First-principles data

Within r²SCAN on r²SCAN+rVV10 geometries, an O atom (in a molecule with no bond to the surface; bonded to C; one of 6 alike) of intact adsorbed dicobalt hexacarbonyl tert-butylacetylene on hydroxylated α-Al2O3(0001) surface with 15.3 bridging OH groups per nm² (coverage 0.73 per nm²) is found to have a net Bader charge of the oxygen atom in the ground state of -1.15 e and a max–min spread in initial-state O 1s chemical shifts among like atoms of 0.21 eV.
Within r²SCAN on r²SCAN+rVV10 geometries, an O atom (bonded to H and C, and to La of the surface) of intact adsorbed acetic acid on adsorbate-free hexagonal La2O3(0001) (coverage 0.83 per nm²) (remark: at best metastable, as a reacted form is lower) is found to have a net Bader charge of the oxygen atom in the ground state of -1.18 e.
Within r²SCAN, the complex formed by Mo substituting for In and an O self-interstitial (Mo_In–O_i) in bixbyite indium sesquioxide (#206) (charge +1, on the In site with 6 O at 2.13 to 2.23 Å, atom: O with 1 Mo at 1.92 Å and 3 In at 2.27 to 2.38 Å, 1.9 Å from the defect) is found to have a net Bader charge on O in the ground state of -1.19 e and a Δq_Bader(O) relative to the pristine bulk of 0.10 e.
Within r²SCAN on r²SCAN+rVV10 geometries, a surface O atom (bonded to 2 Hf, and to B of the adsorbate; 0.1 Å above the adsorbate-free surface's top heavy atom; one of 2 alike) beside reacted BF3 (split into BF2 (on Hf and O) and F (on Hf)) on bare monoclinic-phase HfO2 (001) substrate (coverage 0.95 per nm²) (remark: the surface is metastable, as it has a lower form; other products may be lower) is found to have a net Bader charge of the oxygen atom in the ground state of -1.47 e, a q_Bader(O) with the core hole (hole charge included) of -0.85 e and a max–min spread in initial-state O 1s chemical shifts among like atoms of 0.18 eV.
Within r²SCAN, the complex formed by Ta substituting for Hf and an O self-interstitial (Ta_Hf–O_i) in ordered Hf0.5Zr0.5O2 (#7) (polar orthorhombic phase, Hf and Zr in alternate (001) planes, charge -1) is found to have a Bader charge of one O atom 2.9 Å from the defect center of -1.32 e, a mean QTAIM charge q(O) of 2 atoms 3.0 Å from the centre of the defect of -1.31 e, a Bader charge of one Zr atom 3.0 Å from the defect center of 2.67 e, a Bader charge of one O atom 3.3 Å from the defect center of -1.28 e, a mean QTAIM charge q(O) of 3 atoms 3.4 Å from the centre of the defect of -1.34 e and a Bader charge of one Hf atom 3.8 Å from the defect center of 2.65 e.
A surface O atom (bonded to Si, and to Sb of the adsorbate; 0.4 Å below the adsorbate-free surface's top heavy atom) beside the adsorbed product of the step O-SbCl2* + H2O → O-SbCl(OH)* + HCl (earlier: SbCl3 binds at O-H and loses Cl as HCl) on α-cristobalite SiO2(101) with 4.9 single silanols per nm² (coverage 0.61 per nm²) was studied in r²SCAN on r²SCAN+rVV10 geometries (remark: the product may have lower forms), where its net Bader charge of the oxygen atom in the ground state equals -1.46 e.
Within r²SCAN on r²SCAN+rVV10 geometries, a surface O atom (bonded to H and Ge, and to Zn of the adsorbate; 0.1 Å below the adsorbate-free surface's top heavy atom) beside the adsorbed product of the step O-H* + ZnEt2 → O-ZnEt* + C2H6 on Ge(100)-(2×1), with one OH and one H on each dimer, and every OH on the same side of the row (coverage 0.78 per nm²) (remark: the product may have lower forms) is found to have a net Bader charge of the oxygen atom in the ground state of -1.26 e and a q_Bader(O) with the core hole (hole charge included) of -0.80 e.
Within r²SCAN, the complex formed by C substituting for O and Y substituting for Zr (CO–YZr) in monoclinic zirconium oxide (#14) (charge -1, on the O site with 4 Zr at 2.15 to 2.27 Å) is found to have a Bader charge of one O atom 2.9 Å from the defect center of -1.37 e, a Bader charge of one Zr atom 3.0 Å from the defect center of 2.58 e, a mean QTAIM charge q(O) of 2 atoms 3.1 Å from the centre of the defect of -1.31 e, a mean QTAIM charge q(O) of 2 atoms 3.4 Å from the centre of the defect of -1.33 e, a Bader charge of one O atom 3.5 Å from the defect center of -1.30 e and a Bader charge of one O atom 3.6 Å from the defect center of -1.34 e.
Within r²SCAN on r²SCAN+rVV10 geometries, a surface O atom (bonded to Ga, and to Ti of the adsorbate; 0.5 Å below the adsorbate-free surface's top heavy atom) beside the adsorbed product of the step O-Ti(OiPr)3* + H2O → O-Ti(OH)(OiPr)2* + iPrOH (earlier: Ti(OiPr)4 binds at O-H and loses OiPr as iPrOH) on a-InGaZnO4 (6.9 OH/nm²) (coverage 0.86 per nm²) (remark: one small patch, and a learned potential made the glass; the surface is metastable, as it has a lower form; the product may have lower forms) is found to have a net Bader charge of the oxygen atom in the ground state of -1.16 e and a q_Bader(O) with the core hole (hole charge included) of -0.72 e.
Within r²SCAN, Hf on Y's site next to interstitial O in cubic Y2O3 (Ia-3) (charge -1, on the Y site with 6 O at 2.25 to 2.33 Å, atom: O with 1 Hf at 2.06 Å, 3 Y at 2.26 to 2.29 Å and 4 O at 2.50 to 2.66 Å, part of the defect) is found to have a net Bader charge on O in the ground state of -1.36 e and a Δq_Bader(O) relative to the pristine bulk of 0.11 e.
A surface O atom (bonded to H and Zn, and to Ti of the adsorbate; accepting an H bond from O; 0.1 Å above the adsorbate-free surface's top heavy atom) beside the adsorbed product of the step O-H* + TiCl4 → O-TiCl3* + HCl on hydroxylated wurtzite ZnO(10-10), with 3.0 terminal OH, 3.0 bridging OH and 3.0 H2O per nm² (coverage 0.75 per nm²) was studied in r²SCAN on r²SCAN+rVV10 geometries (remark: the product may have lower forms), where its net Bader charge of the oxygen atom in the ground state equals -1.28 e and its q_Bader(O) with the core hole (hole charge included) equals -0.80 e.
Within r²SCAN on r²SCAN+rVV10 geometries, a surface O atom (bonded to 2 Ga, and to Si of the adsorbate; level with the adsorbate-free surface's top heavy atom) beside reacted SiH2I2 (split into SiH2 (on O) and 2 × I (on Ga)) on bare β-Ga2O3(010) (coverage 0.73 per nm²) (remark: the surface is metastable, as it has a lower form; other products may be lower) is found to have a net Bader charge of the oxygen atom in the ground state of -1.46 e and a q_Bader(O) with the core hole (hole charge included) of -0.88 e.
Within r²SCAN on r²SCAN+rVV10 geometries, an O atom (in O3Ru; bonded to Ru, and to Si of the surface) of reacted RuO4 (split into ORu (on Ge and Si), 2 × O (on Ge and Si) and O (on Si)) on bare Si0.5Ge0.5(100) in the p(2×2) buckled-dimer reconstruction (coverage 0.82 per nm²) (remark: one random arrangement of the alloy; other products may be lower) is found to have a net Bader charge of the oxygen atom in the ground state of -1.31 e, a q_Bader(O) with the core hole (hole charge included) of -0.82 e and a core-hole-induced increase in the adsorbate's Bader electron count (overestimates CT) of 0.58.
An O atom (bonded to C; O-C 1.14 Å; one of 3 alike) of intact adsorbed Mo(CO)6 on pristine palladium (111) substrate (coverage 0.95 per nm²) was studied in r²SCAN on r²SCAN+rVV10 geometries (remark: at best metastable, as a reacted form is lower; a charge-transfer final state, so the main line may lie higher), where its q_Bader(O) with the core hole (hole charge included) equals -0.71 e and its core-hole-induced increase in the adsorbate's Bader electron count (overestimates CT) equals 0.85.
Within r²SCAN, the complex formed by O substituting for C and Ti substituting for Si (OC–TiSi) in 4H-carborundum (4H polytype, charge +2, on the C site with 4 Si at 1.88 to 1.90 Å and the Si site with 4 C at 1.88 to 1.89 Å, atom: O with 3 Si at 1.95 to 1.97 Å and 1 Ti at 2.05 Å, part of the defect) is found to have a net Bader charge on O in the ground state of -1.62 e.
An O atom (in C3NiO3; bonded to C; one of 3 alike) of the adsorbed product of the step Ni(CO)4 → Ni(CO)3* + CO on NH2- and NH-covered beta-phase Si3N4(0001) (6.0 and 6.0 per nm², respectively) (coverage 0.67 per nm²) was studied in r²SCAN on r²SCAN+rVV10 geometries (remark: the product may have lower forms; less sure, as electrons probably drifted into a level that the hole pulls down), where its q_Bader(O) with the core hole (hole charge included) equals -0.70 e and its core-hole-induced increase in the adsorbate's Bader electron count (overestimates CT) equals 0.19.